Crystal & System & Method & Remark & Transition level above valence band of InP (+2/+1) [eV] & Transition level below conduction band of InP (+2/+1) [eV] & Transition level above valence band of amorphous Al2O3 (+2/+1) [eV] & Transition level below conduction band of amorphous Al2O3 (+2/+1) [eV] \\
\hline
O monovacancy near the interface of Al$_{2}$O$_{3}$-capped, In-terminated InP(001) & 1.1 Å into the amorphous Al2O3 from interface 1, the upper cation-terminated (001) face of InP against Al2O3, at a site bonded to 2 Al + 1 In & HSE06 & one site in one model; a lower structure may be missing; this method missed its lab check & 0.97 & 0.35 & 2.63 & 2.81 \\